Calculated properties

Q: What does r2SCAN give for Zn substituting for B in LaBS3 [C2/m] (1 in 8)?
A: The substitution energy E_sub is 0.95 eV.

Task: estimate the HSE06 result for a (111) slab of Zr3Sn [Pm-3m] (15.3-Å-thick slab) (remark: doubtful: it includes the strain energy of another functional's geometry).
Answer: surface energy σ 1.50 J/m²